Computed values

[r2SCAN+rVV10] KNbI3 (No. 12): density ρ = 5.01 g/cm³, ΔE vs. competing phases = 119 meV per atom, cohesive energy (E_coh) = 3.33 eV/atom
[r2SCAN+rVV10] BaSi3P4Se (No. 24): formation energy from the elements = -0.51 eV/atom
[DFT-r2SCAN] Sc2HfFe6 (No. 141): average volume per atom = 14.5 A^3/atom
[DFT-PBE] IrPSe (Pca21): average volume per atom = 16.8 A^3/atom